According to DFT (PBEsol), the band of the O-H stretch of weakly hydrogen-bonded OH bonded to Si (the lower in wavenumber of 2 such; one mode per cell) at the reacting site before the step O-H* + GaMe3 → O-GaMe2* + CH4 on hydroxylated α-cristobalite SiO2(101) (single silanols, 4.9 OH/nm²) (1.6 nm² cell) (remark: not checked against measurements; rough, from few k-points) has an in-plane infrared intensity Ix + Iy per cell of 540 km/mol.